Calculated properties

Within r2SCAN with semicore states, a Zn atom (bonded to 4 O at 1.94 to 2.06 Å) in amorphous mixed oxide of indium, gallium and zinc in the atomic proportions 3:1:2 (no defects, quench #6) (remark: such values missed their lab check; a learned potential made the glass) is found to have an electric quadrupole interaction constant C_Q(⁶⁷Zn) of 13.8 MHz.

Within HSE06 on r2SCAN geometries, a Zn atom (bonded to 4 O at 1.97 to 2.02 Å) in low-density amorphous InGaZnO₄ (5.53 g/cm³) (no defects, quench #8) (remark: such values missed their lab check; a learned potential made the glass) is found to have an electric quadrupole interaction constant C_Q(⁶⁷Zn) of -18.8 MHz.

Within HSE06 on r2SCAN geometries, a Zn atom (bonded to 4 O; to 5 O without the defect; 3.84 Å from the defect) at an O vacancy (charge 0; the missing O was bonded to 1 In and 2 Ga; nearest metals Ga at 1.6 Å, Ga at 1.6 Å, In at 2.7 Å, Ga at 3.2 Å and Zn at 3.3 Å) in amorphous mixed oxide of indium, gallium and zinc in the atomic proportions 2:1:2 (remark: such values missed their lab check; a learned potential made the glass) is found to have an electric quadrupole interaction constant C_Q(⁶⁷Zn) of 15.5 MHz.

A Zn atom (bonded to 4 O; 2.68 Å from the defect) at interstitial H (charge -1; as a hydroxyl; nearest metals In at 2.5 Å, Zn at 2.7 Å, In at 2.7 Å, In at 2.8 Å and In at 3.1 Å) in amorphous mixed oxide of indium, gallium and zinc in the atomic proportions 3:1:1 was studied in LAK on r2SCAN geometries (remark: such values missed their lab check; a learned potential made the glass; it may ionize in a larger cell; metals trap two of the electrons, and in HSE06 such forms are almost never as stable as charge +1; includes a lasting rearrangement of the glass), where its electric quadrupole interaction constant C_Q(⁶⁷Zn) equals 21.0 MHz.

A Zn atom (bonded to 4 O; 3.91 Å from the defect) at interstitial H (charge -1; as H on metal; nearest metals In at 1.9 Å, In at 2.1 Å, In at 3.0 Å, Zn at 3.3 Å and Ga at 3.6 Å) in amorphous mixed oxide of indium, gallium and zinc in the atomic proportions 4:2:3 was studied in r2SCAN (remark: such values missed their lab check; a learned potential made the glass; usually not the lowest form at this charge), where its electric quadrupole interaction constant C_Q(⁶⁷Zn) equals 32.9 MHz and its electric field gradient asymmetry parameter equals 0.31.

Within HSE06 on r2SCAN geometries, a Zn atom (bonded to 4 O at 1.90 to 2.10 Å) in amorphous In-Zn mixed oxide with a molar In-to-Zn ratio of 1:3 (no defects, quench #2) (remark: such values missed their lab check; a learned potential made the glass) is found to have an electric quadrupole interaction constant C_Q(⁶⁷Zn) of -28.5 MHz.

A Zn atom (bonded to 4 O; 3.61 Å from the defect) at interstitial H (charge -1; as a hydroxyl; nearest metals Ga at 2.5 Å, Zn at 2.6 Å, Zn at 2.6 Å, In at 2.6 Å and Zn at 2.7 Å) in amorphous mixed oxide of indium, gallium and zinc in the atomic proportions 1:1:4 was studied in LAK on r2SCAN geometries (remark: such values missed their lab check; a learned potential made the glass; it may ionize in a larger cell; metals trap two of the electrons, and in HSE06 such forms are almost never as stable as charge +1), where its electric quadrupole interaction constant C_Q(⁶⁷Zn) equals 11.2 MHz.

Within HSE06 on r2SCAN geometries, a Zn atom (bonded to 4 O; 3.30 Å from the defect) at interstitial H (charge +1; as a hydroxyl; nearest metals In at 2.5 Å, Zn at 2.5 Å, Zn at 2.5 Å, Ga at 2.9 Å and In at 3.2 Å) in amorphous In-Ga-Zn oxide (In:Ga:Zn = 1:1:2) (remark: such values missed their lab check; a learned potential made the glass) is found to have an electric quadrupole interaction constant C_Q(⁶⁷Zn) of 28.6 MHz.

Within r2SCAN, a Zn atom (bonded to 4 O; 3.72 Å from the defect) at an O vacancy (charge +2; the missing O was bonded to 4 In; nearest metals In at 1.7 Å, In at 2.1 Å, In at 2.3 Å, In at 2.5 Å and Zn at 3.2 Å) in amorphous mixed oxide of indium, gallium and zinc in the atomic proportions 5:1:6 (remark: such values missed their lab check; a learned potential made the glass; includes a lasting rearrangement of the glass) is found to have an electric quadrupole interaction constant C_Q(⁶⁷Zn) of 23.4 MHz and an electric field gradient asymmetry parameter of 0.69.

Within r2SCAN, a Zn atom (bonded to 4 O; 3.16 Å from the defect) at an O vacancy (charge +2; the missing O was bonded to 1 In and 3 Zn; nearest metals Zn at 2.2 Å, In at 2.4 Å, Zn at 2.8 Å, Ga at 3.0 Å and Zn at 3.0 Å) in amorphous mixed oxide of indium, gallium and zinc in the atomic proportions 1:3:6 (remark: such values missed their lab check; a learned potential made the glass) is found to have an electric quadrupole interaction constant C_Q(⁶⁷Zn) of 24.5 MHz and an electric field gradient asymmetry parameter of 0.27.

Within r2SCAN, a Zn atom (bonded to 4 O at 1.92 to 2.15 Å) in amorphous In-Zn mixed oxide with a molar In-to-Zn ratio of 1:5 (no defects, quench #1) (remark: such values missed their lab check; a learned potential made the glass) is found to have an electric quadrupole interaction constant C_Q(⁶⁷Zn) of 20.3 MHz and an electric field gradient asymmetry parameter of 0.33.

A Zn atom (bonded to 4 O; 2.32 Å from the defect) at interstitial H (charge -1; as a hydroxyl; nearest metals Zn at 2.3 Å, Zn at 2.4 Å, Zn at 2.5 Å, In at 2.8 Å and Zn at 3.0 Å) in amorphous In-Zn mixed oxide with a molar In-to-Zn ratio of 1:2 was studied in LAK on r2SCAN geometries (remark: such values missed their lab check; a learned potential made the glass; metals trap two of the electrons, and in HSE06 such forms are almost never as stable as charge +1), where its electric quadrupole interaction constant C_Q(⁶⁷Zn) equals -20.6 MHz.